Q: What does SevenNet-l3i5 (machine-learned potential) give for CuBTeSe (Cc) (remark: without LO-TO splitting)?
A: The highest phonon wavenumber at q = 0 (without LO–TO splitting) is 550 1/cm.

Q: What does PET-OMAD-S (machine-learned potential) give for Be3MgSe3Te (Pmm2) (remark: without LO-TO splitting)?
A: The highest phonon wavenumber at q = 0 (without LO–TO splitting) is 552 1/cm.

Q: What does DFT-PBEsol give for Ge2O8TiZr (Immm) (at 10 GPa) (remark: without LO-TO splitting)?
A: The highest phonon wavenumber at q = 0 (without LO–TO splitting) is 858 1/cm.

Q: What does DFT-PBEsol give for intermetallic LaAgMgIn4 (P4/mmm) (remark: without LO-TO splitting)?
A: The highest phonon wavenumber at q = 0 (without LO–TO splitting) is 201 1/cm.